Q: What does DFT-HSE06 give for N_O in a-InGaZnO4 (cooling rate 3 K/ps) (remark: a learned potential made the glass; not checked against measurements, and a related check on crystals missed)?
A: The standard deviation over sites of the Fermi level at which charge states +1 and -1 have equal formation energy is 0.21 eV and the site-to-site standard deviation of the charge transition level ε(+1/-1) relative to the VBM is 0.22 eV.